HSE06 run on tetragonal GdSc2ZnN in P4/mmm finished: v_t (polycrystal) = 3.378 km s⁻¹, Debye temperature from elastic wave velocities = 418.2 K
PBEsol run on tetragonal CoAu4Ni2Cu in P4mm finished: v_t (polycrystal) = 1.759 km s⁻¹, Debye temperature from elastic wave velocities = 246.3 K
PBEsol run on monoclinic BeCdHgSe3 in Cm finished: v_t (polycrystal) = 1.844 km s⁻¹, Debye temperature from elastic wave velocities = 213.4 K
MACE-MPA-0 (machine-learned potential) run on orthorhombic MgBeZn2Se4 in Aem2 finished: v_t (polycrystal) = 2.495 km s⁻¹, Debye temperature from elastic wave velocities = 292.5 K